{"compound": "TiIrPtZn", "space_group": "No. 119", "method": "DFT-r2SCAN", "Ti 3d electron count per atom (filled states)": 2.9, "centre of gravity of the occupied Ti 3d states with respect to the Fermi energy [eV]": -2.84, "Ir 5d electron count per atom (filled states)": 8.2, "centre of gravity of the occupied Ir 5d states with respect to the Fermi energy [eV]": -3.03, "Pt 5d electron count per atom (filled states)": 9.0, "centre of gravity of the occupied Pt 5d states with respect to the Fermi energy [eV]": -4.12}
{"compound": "BaAl", "space_group": "No. 166", "method": "r2SCAN+rVV10", "reflectance at 450 nm [%]": 42, "reflectance at 550 nm [%]": 45, "reflectance at 633 nm [%]": 47, "reflectance at 650 nm [%]": 46}
{"compound": "BaLa5Bi6", "space_group": "No. 12", "method": "r2SCAN+rVV10", "centre of gravity of the occupied Bi 6s states with respect to the Fermi energy [eV]": -9.70, "Bi 6p electron count per atom (filled states)": 3.9, "centre of gravity of the occupied Bi 6p states with respect to the Fermi energy [eV]": -1.17}
{"compound": "tetragonal K2SnCl6", "space_group": "P4/mnc", "method": "r2SCAN+rVV10", "conduction-band effective mass [mₑ]": 0.62}
{"compound": "Rb3AgHg2Cl8", "space_group": "No. 164", "method": "r2SCAN+rVV10", "silver electric field gradient (V_zz) [×10²¹ V/m²]": -2.57, "Ag quadrupolar asymmetry parameter η_Q": 0.00}
{"compound": "Sc2OSe2", "space_group": "No. 12", "method": "DFT-r2SCAN", "electron effective mass in a direction tilted 12 degrees from the a axis [mₑ]": 0.95, "conduction-band effective mass along b [mₑ]": 1.1, "effective mass of electrons at an angle of 12° to the normal of the ab plane [mₑ]": 2.7}
{"compound": "YScAl3Si2", "space_group": "No. 8", "method": "DFT-r2SCAN", "Si–Si nearest-neighbor distance [Å]": 2.35, "distance between the nearest aluminum and silicon atoms [Å]": 2.54, "distance between the nearest yttrium and silicon atoms [Å]": 2.81, "distance between the nearest scandium and silicon atoms [Å]": 2.82}
{"compound": "La4PdGa3", "space_group": "No. 25", "method": "DFT-r2SCAN", "stiffness matrix element C44 [GPa]": 10.9, "stiffness matrix element C55 [GPa]": 12.3, "stiffness matrix element C66 [GPa]": 33.5}
{"compound": "Sr3Au4P2", "space_group": "No. 12", "method": "DFT-r2SCAN", "stiffness matrix element C11 [GPa]": 100, "stiffness matrix element C12 [GPa]": 47.8, "stiffness matrix element C13 [GPa]": 46.0, "stiffness matrix element C22 [GPa]": 150, "stiffness matrix element C23 [GPa]": 50.3, "stiffness matrix element C33 [GPa]": 104}
{"compound": "DyBe13", "space_group": "No. 226", "method": "DFT-r2SCAN", "CIE 1976 lightness": 74, "a*": -1, "b* coordinate in CIELAB colour space": 4, "chroma C*": 4}
{"compound": "NaCSO3Cl3·H2O", "space_group": "P21/c", "method": "r2SCAN+rVV10 shifted to the HSE06 gap", "index of refraction along a at a wavelength of 589 nm": 1.59, "n (E ∥ b, λ = 589 nm)": 1.69, "index of refraction at 589 nm for light polarized perpendicular to the ab-plane": 1.69}
{"compound": "Mg2InSn3", "space_group": "Cmmm", "method": "DFT-r2SCAN", "mean atoms-in-molecules (AIM) charge on Mg [e]": 1.47, "mean atoms-in-molecules (AIM) charge on In [e]": -0.11, "mean atoms-in-molecules (AIM) charge on Sn [e]": -0.94}